DFT results

Cd₂Sn₂STe₃ (Pmmm) | GGA-PBEsol | volumetric mass density: 6.765 g/cm3 | mean NN distance: 2.922 Å | a: 4.197 Å | b lattice parameter: 6.085 Å | lattice constant c: 8.430 Å | avg. NN distance at the Cd site (6 neighbors): 2.997 Å
MnCoPd3Ni3 (P-4m2) | DFT-LDA (remark: not the ground state) | volumetric mass density: 10.63 g/cm3 | mean NN distance: 2.534 Å | a: 3.604 Å | lattice constant c: 7.326 Å | avg. NN distance at the Pd site (12 neighbors): 2.571 Å
AsP₂ (Pa3̄) | PBE+D3(BJ) | volumetric mass density: 4.132 g/cm3 | mean NN distance: 2.268 Å | a: 6.037 Å | shortest distance between arsenic and a neighbouring atom: 2.557 Å
WCrP₂I₂ (P6̄m2) | rev-vdW-DF2 | volumetric mass density: 7.638 g/cm3 | mean NN distance: 2.565 Å | a: 3.353 Å | lattice constant c: 12.31 Å | avg. NN distance at the Cr site (6 neighbors): 2.306 Å